First-principles data

Calculations on InAl2P2As (P3m1) (on the lattice of GaAl2P2As) with MVS yield a hole mass (harmonic mean over directions) of 0.393 m_e.
Calculations on Bi2Si3S9 (P63/m) with rev-vdW-DF2 yield a hole mass (harmonic mean over directions) of 2.490 m_e.
Calculations on S (C2/c) (+1.5% biaxial strain in the (100) plane, other dimensions held) with rev-vdW-DF2 yield a hole mass (harmonic mean over directions) of 1.915 m_e, an energy relative to the unstrained cell of 0.558 meV/atom and a mean in-plane stress, positive in tension of 0.325 GPa.
With DFT (LDA), we obtain for Ca3MgC4N8 (R-3m, rhombohedral) a hole mass (harmonic mean over directions) of 0.836 m_e.
Calculations on Cs3SbF6 (R3, rhombohedral) (lattice fixed to that of Rb3SbF6) with DFT (PBEsol) (remark: doubtful) yield a hole mass (harmonic mean over directions) of 4.157 m_e.
With DFT (PBEsol), we obtain for magnesium ditantalate (Cmmm, orthorhombic) (remark: doubtful) a hole mass (harmonic mean over directions) of 0.895 m_e.
Calculations on CAtN (R3m, rhombohedral) with rVV10 (remark: doubtful) yield a hole mass (harmonic mean over directions) of 1.196 m_e.
With DFT (PBEsol), we obtain for Lu2CN2O2 (P-3m1, trigonal) a hole mass (harmonic mean over directions) of 2.067 m_e.